Task: estimate the RPBE result for InGa2As3 (I-4m2) (+1.6% biaxial strain in the (001) plane) (remark: without LO-TO splitting).
Answer: highest Γ-point phonon frequency 232 1/cm

Q: What does GFN1-xTB (tight binding) give for Ga4InP3As2 (#8)?
A: The bulk elastic modulus is 67 GPa.